Compound & Theory & Remark & Result \\
\hline
Co on W's site beside a vacancy of Se in free-standing monolayer 2H-WSe2 & rev-vdW-DF2 & a lower bound, as the guest's own compounds aren't counted; not checked against measurements & uncharged-defect formation energy (W-rich, μ_Co from bulk hcp Co) 3.46 eV; uncharged-defect formation energy (Se-rich, μ_Co from bulk hcp Co) 2.72 eV \\
substitutional Ga on the N site (Ga_N) in freestanding monolayer h-BN & HSE06 & depends on the cell's size; not checked against measurements & formation energy when neutral (from solid Ga and N2 gas) 8.76 eV \\
W substituting for Mo in free-standing monolayer 2H-MoTe2 & HSE06 & a lower bound, as the guest's own compounds aren't counted; not checked against measurements & formation energy of the neutral defect under Mo-rich conditions, with μ_W referenced to bcc W 0.60 eV; formation energy of the neutral defect under Te-rich conditions, with μ_W referenced to bcc W -0.40 eV \\
bromine ad-atom on a single freestanding sheet of 2H-phase WS2 & rev-vdW-DF2 & not checked against measurements & formation energy in the neutral charge state (μ_Br from bulk Br) 0.76 eV \\
O_S substitutional impurity in unsupported Janus monolayer WSSe with 2H structure & rev-vdW-DF2 & not checked against measurements & neutral formation energy from O2 gas and α-S -1.27 eV \\
tellurium ad-atom on a single freestanding sheet of 2H-phase MoS2 & rev-vdW-DF2 & not checked against measurements & formation energy in the neutral charge state (μ_Te from bulk Te) 1.42 eV \\
F on S's site in free-standing monolayer 1T-SnS2 & r2SCAN+rVV10 & depends on the cell's size; a carrier spreads over the cell; a lower bound, as the guest's own compounds aren't counted; not checked against measurements & formation energy of the neutral defect under Sn-rich conditions, with μ_F referenced to F2 gas -2.71 eV; formation energy of the neutral defect under S-rich conditions, with μ_F referenced to F2 gas -2.02 eV \\
Fe substituting for Mo in free-standing monolayer 2H-MoSe2 & HSE06 & a hybrid suits the metal reservoir poorly; a lower bound, as the guest's own compounds aren't counted; not checked against measurements & formation energy of the neutral defect under Mo-rich conditions, with μ_Fe referenced to bcc Fe 3.28 eV; formation energy of the neutral defect under Se-rich conditions, with μ_Fe referenced to bcc Fe 0.97 eV \\